crystal & space group & system & method & density of electronic states g(E) within roughly 0.4 eV on either side of the Fermi level [states/eV per atom] \\
\hline
TiCu3S4 & I-42m & neutral S vacancy, 32-atom cell & HSE06 hybrid DFT & 0.478 \\